First-principles data

Ti3Pt3Ge2Si [I-4m2] by r2SCAN (remark: doubtful) -> mean electronic relative permittivity 17.06, long-wavelength refractive index (mean over directions) 4.131
LaAuZnGa<sub>2</sub> [I-4m2], in the LaCuZnGa<sub>2</sub> lattice by PBEsol (remark: without LO-TO splitting) -> top optical phonon 263 cm⁻¹
LaHBrI [R3m], external pressure of 0.5 GPa by SevenNet-l3i5+D3(BJ) (machine-learned potential) -> lowest optical phonon at the zone centre (negative if imaginary) 70.32 cm⁻¹
La<sub>2</sub>AgCu<sub>3</sub> [Pmm2] by WC -> density of states within about 0.2 eV of the Fermi level 0.644 states/eV per atom
Be<sub>2</sub>SSe [P-4m2], external pressure of 2 GPa by LDA -> theoretical smallest direct gap 2.416 eV
Sc3Te [Cmcm] by r2SCAN -> volume 23.8 Å³ per atom
NaAuAl<sub>2</sub>Se<sub>4</sub> [I-4] by PBEsol -> hole mass (harmonic mean over directions) 1.362 m_e, highest zone-centre vibration of the computed cell 356.3 cm⁻¹
BaCdW2O8 [I-4m2] by PET-OMAD-S (machine-learned potential) (remark: without LO-TO splitting) -> top optical phonon 976 cm⁻¹